Simulation summary

We ran PET-MAD-S 1.6+D3(BJ) (machine-learned potential) on BaCaHgP2 [P1] (P1 order with 64% unlike pairs) and found that its G_Hill is 23.58 GPa, its VRH-averaged elastic modulus E is 60.30 GPa, its Γ-point frequency of the computational cell's topmost phonon branch is 298.2 cm^-1, its energy relative to the Cmc21 ordering is 78.05 meV atom⁻¹, its Poisson's ratio from the Hill-averaged bulk and shear moduli is 0.279 and its longitudinal sound speed in the polycrystalline material is 3.739 km s⁻¹.
When AsAt3 [#148] is calculated with r2SCAN+D3(BJ), the compression modulus is 14 GPa.